Compound & Case & Functional & Remark & Etch product desorption energy [eV] \\
\hline
F-terminated m-ZrO₂(1̄11) (18.0 F nm⁻²) & reaction Zr(CO)* + 4 F* → Zr vacancy + ZrF4(CO)(g) at a top Zr atom (originally bonded to 6 F; already out on the surface, 6.4 Å from its lattice site), restructured surface, 1.33 nm² supercell & r2SCAN+rVV10 & not checked against measurements; a state may be metastable; the surface has many rebuilt forms, and lower ones may exist; the surface is metastable, as it has a lower form & 2.77 \\
fluorinated α-Al₂O₃ (0001) surface with an F coverage of 15.3 nm⁻² & reaction Al(CF3COO)3* → Al vacancy + Al(CF3COO)3(g) at a top Al atom (originally bonded to 3 O and 3 F), A = 1.37 nm² per surface cell & ωB97M-V//r2SCAN+rVV10 & not checked against measurements & 3.53 \\